DFT-LDA predicts that the ruthenium aluminum germanide Ru₄Al₅Ge (space group Cmmm) (remark: doubtful: it includes the strain energy of another functional's geometry) has an energy of mixing from Ru2Al3 and Ru2Ge3 in the I4/mmm structure of -19.44 meV/atom.